First-principles data

r2SCAN, of the electrons alone, at long wavelengths gives Ba2ZnO3 [C2/c] a birefringence of 0.045 and an optical refractive index of 2.004.

r2SCAN, of the electrons alone, at long wavelengths gives BaAu2O4 [I41/a] a birefringence of 0.353 and an optical refractive index of 2.416.

HSE06, on the structure from r2SCAN, of the electrons alone, at long wavelengths predicts that PuNbO4 [C2/c] has a birefringence of 0.113 and an optical refractive index of 2.257.

r2SCAN, of the electrons alone, at long wavelengths predicts that TbCOB (Ca4TbO(BO3)3) [Cm] has a birefringence of 0.036 and an optical refractive index of 1.741.